Q: What does hybrid DFT (HSE06) give for Zr_Mo at the Mo(110)/4H-SiC(0001) interface (1.22×10¹⁴ cm⁻²) (remark: an idealized interface; the same calculation in r2SCAN failed its lab check on Si and Ge)?
A: The electron Schottky barrier height shift, doped minus undoped is 0.07 eV.